| crystal | space group | case | method | remark | result |
|---|---|---|---|---|---|
| Ga5Al5C6N2 | P3m1 | - | PET-OMat-S (machine-learned potential) | - | elastic stiffness constant C44 90.13 GPa |
| GaIn4As5 | Imm2 | at 0.5 GPa | PET-OMAD-S (machine-learned potential) | - | cell volume per atom 26.9 A^3/atom |
| TiVO4 | Cmmm | biaxial ε∥ = +1.6%, (100) plane | PBE | - | electronic DOS in a window of about ±0.2 eV centered on the Fermi energy 0.499 states/eV per atom; spin polarization P close to the Fermi level 99.67 %; largest local spin magnetic moment μ_spin 0.837 μB |
| BaGa2As2 | P21/c | at 4.5 GPa | HSE03 | doubtful: the k-points may have missed a band edge, or a crossing of bands | calculated band gap 1.56 eV |
| CoCuAl | I4mm | - | PBEsol | - | ρ0λ within the basal plane 12.31 10⁻¹⁶ Ω m²; ρλ along the c-axis 11.06 10⁻¹⁶ Ω m²; νH 0.300; polycrystalline longitudinal sound velocity 6.258 km s⁻¹; transverse elastic wave velocity in the polycrystal 3.345 km s⁻¹; Debye temperature derived from elastic moduli 492.4 K |
| SiGe | Cm | +3% [100] uniaxial strain | PBEsol | - | elastic strain energy 7.913 meV atom⁻¹; uniaxial normal stress (compression negative) 3.857 GPa |
| CdSn2O3 | C2/m | +2.4% uniaxial strain along [010] | r²SCAN+D3(BJ)-ATM | - | cell volume per atom 17.7 A^3/atom |
| W2Se3Te | P3m1 | - | PBE | doubtful: it includes the strain energy of another functional's geometry | formation energy -0.35 eV/atom |
| Mo4SSe7 | Pm | biaxial ε∥ = +0.75%, (001) plane | rev-vdW-DF2 | - | reciprocal of the direction-averaged inverse hole effective mass 0.922 m0; elastic strain energy 1.399 meV atom⁻¹; average in-plane stress (tensile positive) 1.597 GPa |
| CrFeRh2 | Pmmm | - | SevenNet-0 (machine-learned potential) | doubtful: it relaxed to a cell whose proportions differ from the given one's by over 8% | cell volume per atom 13.7 A^3/atom |
| HfVSe4 | - | two-dimensional crystal, uniaxial ε = +0.5% along the shortest lattice translation | PBEsol | - | work function Φ 5.36 eV |
| Ge3Si5C4 | P3m1 | - | GFN1-xTB (tight binding) | - | cell volume per atom 15.7 A^3/atom |